DFT results

Task: estimate the revPBE result for CsRbAgInCl$_6$ (space group #216) (remark: doubtful: the cell and its end members may not have kept one structure).
Answer: Cs$_2$AgInCl$_6$–Rb$_2$AgInCl$_6$ mixing energy (Fm$\bar{3}$m endmembers as reference) 0.500 meV per atom